DFT results

formula  symmetry  system  theory  result
TaNb₇C₈  P2/m  -  MACE-MPA-0 (machine-learned potential)  atomic volume 11.4 Å³ per atom
Sn₂AsI  R3̄m  under 3 GPa  DFT (PBE)  density of electronic states g(E) within roughly 0.2 eV on either side of the Fermi level 0.141 states/eV per atom
Ca₂ScNbO₆  I4/m  -  hybrid DFT (HSE06)  calculated band gap 4.74 eV
TaNbP2  Pmm2  +1% uniaxial strain along [100], other dimensions held  DFT (PBEsol)  density of electronic states g(E) within roughly 0.2 eV on either side of the Fermi level 0.184 states/eV per atom; ΔE vs. the undeformed cell 1.249 meV/atom; uniaxial normal stress (compression negative) 2.900 GPa
BaYAs  I4/mmm  -1% biaxial strain in the (110) plane  DFT (PBE)  strain perpendicular to the (110) plane 0.484 %
CoNi₂TeO₆  R3  +1.5% biaxial strain parallel to (0001)  DFT (PBE)  highest spin magnetic moment among all atomic sites 2.498 Bohr magnetons; ΔE vs. the undeformed cell 3.899 meV/atom; average in-plane stress (tensile positive) 4.049 GPa
HfTaNb₂N₄  P3m1  P3m1 atomic arrangement with 10% mixed pairs  PET-OMat-S (machine-learned potential)  Voigt–Reuss–Hill shear modulus 163.7 GPa; E_VRH 418.5 GPa; maximum zone-centre phonon frequency ω_max of the modelled cell 654.0 cm-1; total energy minus that of the P6̄m2 configuration in which 40% of pairs are unlike 2.509 meV/atom
CdHgBr₄  C2/m  -  PBEsol0  calculated band gap 3.26 eV
Ba2ZrSnO6  Fm-3m  at 8 GPa  DFT (PBEsol)  cell parameter a 8.177 Å; volumetric mass density 7.054 g/cc; average nearest-neighbor distance 2.209 Å; minimum first-shell coordination distance d_min of Ba 2.891 Å; d_max from Ba to its first coordination shell 2.891 Å; relative change in volume ΔV/V0 -4.423 %
InGa₂AlO₆  Cm  -  DFT (PBE)  minimum first-shell coordination distance d_min of Ga 1.830 Å; d_max from Ga to its first coordination shell 2.165 Å
Pb₂ZrTiO₆  R3m  -0.5% biaxial strain parallel to (0001)  DFT (PBE)  electron effective mass m* 1.41 mₑ
Pb₂CGe  Pm  -  PET-OMat-S (machine-learned potential)  formation energy per atom 0.62 eV/atom